When the CoNi$_{2}$ (1 1 0) surface in Immm, no. 71 is calculated with RPBE (remark: on (110), N next to Co and Ni, H to Co), the activation barrier E$_{a}$ for dissociating gaseous NH$_{3}$ on the surface, calculated with the RPBE functional is 0.90 eV, the activation barrier E$_{a}$ for NH$_{3}$(ads) dissociation calculated with the RPBE functional is 1.33 eV and the E$_{TS}$ for NH$_{3}$ dissociation in RPBE is 0.899 eV. We ran RPBE on the (101) surface of BaSrBi3 in Pnna (remark: on (101), N next to Ba and Sr, H to Bi and Sr) and found that its activation barrier E$_{a}$ for dissociating gaseous NH$_{3}$ on the surface, calculated with the RPBE functional is 0.86 eV, its activation barrier E$_{a}$ for NH$_{3}$(ads) dissociation calculated with the RPBE functional is 1.45 eV and its E$_{TS}$ for NH$_{3}$ dissociation in RPBE is 0.86 eV.